| formula | symmetry | case | theory | on-site force constant of Li (softest direction) [eV/Å²] | on-site force constant of Li (intermediate direction) [eV/Å²] | on-site force constant of Li (stiffest direction) [eV/Å²] |
|---|---|---|---|---|---|---|
| rutile tin dioxide | P42/mnm | interstitial Li (Li_i), net charge +1 e | r2SCAN | 3.5 | 11.9 | 11.9 |